First-principles data

[PBE0] GaAl5AsP5 in Pmm2, No. 25 (remark: doubtful: it includes the strain energy of another functional's geometry): energy of mixing from GaAl5As6 and GaAl5P6 in the Pmm2 structure = 4.591 meV/atom